First-principles data

| Formula | System | Theory | Remark | Result |
|---|---|---|---|---|
| one B atom on free-standing monolayer h-BN with a 21.8° tilt boundary of pentagons and heptagons, with B-B bonds | deposited from below, landing site, relaxed defect's faces inequivalent (one called upper) | HSE06-D3(BJ) on r2SCAN+rVV10 geometries | bonds of the sheet break open; the gap may be that of the cell's other boundary | computed band gap at Γ for a periodic sheet of 96 atoms 2.41 eV |
| free-standing monolayer 1H-MoSe2 with O in place of one Se of the upper face | in a periodic sheet of 81 atoms | HSE06-D3(BJ) on r2SCAN+rVV10 geometries | - | computed gap between the filled and empty levels at Γ 1.89 eV |
| one He atom on free-standing monolayer 1H-MoS2 with a hole of one ring (three Mo and three S columns) | at the transition state for passing through | r2SCAN+rVV10 | - | computed band gap at Γ for a periodic sheet of 72 atoms 0.47 eV |
| one Ne atom on free-standing pristine monolayer InSe | in its well within the opening | HSE06-D3(BJ) on r2SCAN+rVV10 geometries | - | computed band gap at Γ for a periodic sheet of 64 atoms 2.39 eV |